First-principles data

Formula; Space group; System; Method; Remark; Result
clean GaN(10-10) with one In atom substituted at the nearest same-type surface site not bonded to the reaction site; -; "reaction NH3(g) → NH2* + H* (dissociative adsorption; NH2 goes to the Ga atom and H to the N atom) at two bonded surface atoms (bare Ga and bare N), 1.32 nm² cell"; transition-state theory on rev-vdW-DF2//r2SCAN+rVV10; "r2SCAN+rVV10 missed its lab check on barriers; the adsorbed state is at another site"; "log10 of the rate coefficient in s⁻¹ for crossing the barrier out of the adsorbed state at 700 °C 9.1; log10 of the rate coefficient in s⁻¹ for crossing the barrier out of the adsorbed state at 900 °C 9.9; log10 of the rate coefficient in s⁻¹ for crossing the barrier out of the adsorbed state at 1100 °C 10.4"
Cl substituting for Mo at the coincidence interface of tetragonal MoSi2(110) with Ti-terminated TiN(111); -; substituting for Mo 0.3 Å from the interface plane, one solute atom per 0.71 nm², matched at 4:9 surface cells, rotated by 0.1°, TiN strained by 0.9% and 0.6%; r2SCAN; "not checked against measurements; an idealized interface, with no sites tried inside the TiN; the solute relaxes over 1 Å off that site"; solute segregation energy, referenced to a substitutional site in bulk MoSi2 (negative values favour segregation) -2.65 eV
non-crystalline In–Ga–Zn oxide with [In]:[Ga]:[Zn] = 2:2:1; -; "hydroxyl's O at interstitial H (charge -1; with two electrons trapped on metals)"; r2SCAN ΔSCF; "a learned potential made the glass; some sites may ionize in a larger cell; some sites aren't minima in HSE06; some sites include a lasting rearrangement of the glass; most sites are probably less stable than at charge +1"; 1-standard-deviation spread of the O 1s XPS chemical shift over 32 sites 0.49 eV
monoclinic HfO2; P21/c, No. 14; sodium incorporated on the hafnium sublattice, charge -2, spin 1/2, about C1 symmetry, nucleus: Hf with 7 O at 1.98 to 2.28 Å, 4.68 Å from the atom with the most spin; DD-PBE0 on HSE06 geometries; this charge is never the stable one; site spin magnetisation (Voronoi-cell integration) 0.000 electrons
clean W(110) surface; -; "reaction [C4H10O3P]H* + HfCp(NMe2)3 → [C4H10O3P]Hf(C5H5)(NMe2)2* + HNMe2 (HfCp(NMe2)3 = (cyclopentadienyl)tris(dimethylamido)hafnium) at a full inhibitor layer of butylphosphonic acid (bound by BuPO3H2 → PC4H10O3* + ½ H2; 5.4 per nm²), 1.48 nm² cell, gas at 10 Pa"; transition-state theory on optB88-vdW//r2SCAN+rVV10; "not checked against measurements; from a constrained structure, not a true saddle; with estimated vibrations"; "Arrhenius activation energy for reaction from the adsorbed state (250 °C) 6.15 eV; log10[k(250 °C)/s⁻¹] for the adsorbed precursor state reacting -51.1; log10 of the probability of reaction per gas-surface collision at 250 °C -62.6"
the product complex of the gas-phase ligand exchange Al(CH3)2Cl + AlI3 → Al(CH3)ClI + Al(CH3)I2; -; singlet; ωB97M-V//ωB97X-D3(BJ); not checked against measurements; enthalpy at 298 K with respect to the infinitely separated reactants -125.9 kJ/mol
bond scission of adsorbed RuH2(PF3) that gives RuH2* and PF3* on the Al-terminated (100) surface of RuAl; -; -; r2SCAN+rVV10//rev-vdW-DF2; "this method puts whole depositions too far uphill; an adsorbate has partly split"; ΔE of reaction with adsorbates at infinite separation 0.71 eV
HCl on fluorinated bixbyite Y2O3(111) (3.1 bridging F/nm²); -; coverage 0.52 per nm², reacted: split into Cl (on Y) and H (on O), 1 Cl-H bond opened; r2SCAN+rVV10; "not checked against measurements; other products may be lower"; reactive chemisorption energy, gas-phase reference (negative = exothermic) -2.74 eV
Ru at the Cu(111)/TaN(0001) coincidence interface with N-terminated WC-type TaN; -; one solute atom per 0.66 nm², matched at 4:3 surface cells, rotated by 30°, TaN strained by -0.6% and -0.6%; PBEsol; "the same calculation in r2SCAN missed its lab check; an idealized interface, with no sites tried inside the TaN; the fracture surfaces are metastable"; Δ(2γ_int) per solute atom in the Rice-Wang model, solute on the TaN fracture surface (negative = embrittling) 0.06 eV
melt-quenched amorphous InGaZnO4 (quench rate 270 K/ps); -; Ga atom (bonded to 4 O at 1.80 to 1.86 Å), defect-free, quenched sample 3; HSE06 on r2SCAN geometries; "such values missed their lab check; a learned potential made the glass"; ⁷¹Ga QCC (C_Q) 12.5 MHz
polar orthorhombic (Pca21) ZrO2 with Ge on 12.5% of the cation sites, with the dopants clustered on neighbouring sites; -; stress-free, Zr28Ge4O64 cell, uniform polarization reversal through the tetragonal structure; LDA; "the same calculation in r2SCAN+rVV10 missed its lab check; real films switch at far lower fields"; "intrinsic coercive field from the maximum slope of the switching path, forward 9.0 MV/cm; intrinsic coercive field from max. dE/dP along the path, backward switching 23.9 MV/cm"
reaction MoOCl4(g) + 4/3 CH3OH(g) → Mo(s) + 1/3 CO2(g) + CO(g) + 4 HCl(g) + 2/3 H2O(g); -; -; optB88-vdW//rev-vdW-DF2; this method missed its lab check, putting depositions too far uphill; "electronic contribution to the reaction energy 2.88 eV; Gibbs free energy of reaction at 200 °C and 1 bar partial pressure of each gas 0.09 eV; Gibbs free energy of reaction at 300 °C and 1 bar partial pressure of each gas -0.40 eV; Gibbs free energy of reaction at 400 °C and 1 bar partial pressure of each gas -0.88 eV"